{"formula": "short-circuited Zr(0001)/wurtzite AlN(0001)/Zr(0001) capacitor", "case": "8 cation planes thick, hcp Zr strained to fit the film, single domain", "xc": "r²SCAN+rVV10", "remark": "the same calculation in HSE06 missed its lab check; an electrode reconstructed; an interface reacted", "electron barrier height for polarization directed away from the interface [eV]": 2.21, "electron Schottky barrier height with polarization pointing toward the interface [eV]": 2.73, "hole Schottky barrier height with polarization pointing away from the interface [eV]": 2.73, "p-type SBH (polarization into the interface) [eV]": 2.21}
{"formula": "(0001)-oriented wurtzite Al0.67Sc0.33N between shorted (110)-oriented molybdenum electrodes", "case": "8 cation planes thick, ordered alloy with zigzag chains of the rarer cation, bcc Mo strained to fit the film, abrupt single-domain model, with 2/3 N added for each outermost cation at its top interface, polarized away from the top interface", "xc": "LDA on r²SCAN+rVV10 geometries", "remark": "the same calculation in HSE06 missed its lab check; an electrode reconstructed", "electron barrier height for polarization directed away from the interface [eV]": 1.43, "electron Schottky barrier height with polarization pointing toward the interface [eV]": 1.05, "hole Schottky barrier height with polarization pointing away from the interface [eV]": 1.25, "p-type SBH (polarization into the interface) [eV]": 1.64}
{"formula": "polar Pca2_1 Hf0.5Zr0.5O2(111) slab between the (0001) faces of two ruthenium electrodes shorted together", "case": "6 cation planes thick, ordered alloy, at -1% biaxial strain, hcp Ru strained to fit the film, abrupt single-domain model, polarization counted from cubic fluorite", "xc": "TASK on r²SCAN+rVV10 geometries", "remark": "the same calculation in HSE06 missed its lab check", "electron barrier height for polarization directed away from the interface [eV]": 2.17, "electron Schottky barrier height with polarization pointing toward the interface [eV]": 2.42, "hole Schottky barrier height with polarization pointing away from the interface [eV]": 3.18, "p-type SBH (polarization into the interface) [eV]": 2.93}
{"formula": "a shorted capacitor of tetragonal (P4mm) KNbO3 (001) between Ni-ended NiAl(001) electrodes", "case": "17 cation planes thick, ending in KO, CsCl-type NiAl strained to fit the film, abrupt single-domain model", "xc": "HSE06 band edges on the r²SCAN+rVV10 line-up", "remark": "this method missed its lab check; a band edge is near the Fermi level in r2SCAN+rVV10, so carriers may spill into the film", "electron barrier height for polarization directed away from the interface [eV]": 1.20, "electron Schottky barrier height with polarization pointing toward the interface [eV]": 0.31, "hole Schottky barrier height with polarization pointing away from the interface [eV]": 1.71, "p-type SBH (polarization into the interface) [eV]": 2.60}